Simulation summary

[HSE06 hybrid DFT] wurtzite gallium(III) nitride (space group No. 186), Pt on the Ga site (Pt_Ga), charge +1, spin 1, about Cs symmetry, nucleus: Ga with 4 N at 1.93 to 1.99 Å, 3.16 Å from the atom with the most spin, mean of 2 alike (remark: the ground state is unsure): e²qQ/h for ⁶⁹Ga = 17.8 MHz, quadrupolar asymmetry parameter η_Q = 0.42, spin density integrated over the atom's Voronoi cell = -0.001 electrons, s-orbital spin population in the atom's PAW sphere = -0.001 electrons, integrated p spin density inside the atomic PAW sphere = -0.003 electrons, integrated d spin density inside the atomic PAW sphere = 0.002 electrons